revTPSS predicts that ordered Mg₀.₁₂₅Cd₀.₅Zn₀.₃₇₅O [Pm, No. 6] (+1.2% [001] uniaxial strain) (remark: doubtful: the gap is so narrow that the bands may be inverted) has a mh* (harmonic average over directions) of 0.196 m_e.
PBEsol+U gives TiVO₄ [Cm, No. 8] a magnetization M of 0.17 μB/atom.
r2SCAN predicts that Ge₅SnSiC₅ [Pm, No. 6] (under uniaxial strain of +1% in the [010] direction, other dimensions fixed) has a DOS near EF (about ±0.4 eV) of 0.123 states/eV per atom.
r²SCAN+D3(BJ) predicts that MoReS2Se2 [P-6m2] (+1% biaxial strain in the (0001) plane) has a cell parameter a of 3.228 angstrom, a c-axis length of 12.58 angstrom, a ρ of 7.377 g/cm^3, a mean nearest-neighbor separation of 2.466 angstrom, a shortest bond length from S to its first coordination sphere of 2.416 angstrom and a longest S–neighbour distance in the first coordination sphere of 2.416 angstrom.
WC gives α-quartz silica [P3₂21, No. 154] a formation energy per atom of -2.80 eV/atom. In the lab, SiO2 (P3221) shows a formation enthalpy of -910.7 kJ/mol (alpha quartz, single crystal, 298.15 K).
PBEsol gives hafnium germanate [P4̄m2, No. 115] (remark: doubtful) a mh* (harmonic average over directions) of 1.562 m_e.
PBE gives bismuth selenochloride [Pnma, No. 62] (under 6 GPa) a cell volume per atom of 25.5 Å³ per atom.
MACE-MPA-0 (machine-learned potential) predicts that Pb3S2Se [P-3m1] (+0.75% uniaxial strain along [11-20]) has a cell volume per atom of 28.3 Å³ per atom.
PBE predicts that CoPtSi₂ [P2₁, No. 4] has a cell parameter a of 4.587 angstrom, a cell parameter along the b axis of 4.676 angstrom, a c-axis length of 4.792 angstrom, a ρ of 10.03 g/cm^3, a mean nearest-neighbor separation of 2.365 angstrom and a conventional-cell β of 91.52 degrees.
HSE06@PBE gives HfSi₂N₄ [P2₁/m, No. 11] a theoretical VBM–CBM gap of 3.58 eV.
r2SCAN gives TiTaVSi₆ [P2, No. 3] (+1% [010] uniaxial strain) a longest Ta–neighbour distance in the first coordination sphere of 2.722 angstrom and a mean strain normal to the load axis of -0.149 %.
PET-OMat-S (machine-learned potential) gives CoFeN₂ [P4̄m2, No. 115] a min. optical phonon freq. at Γ (imag. as negative) of 111.0 cm-1.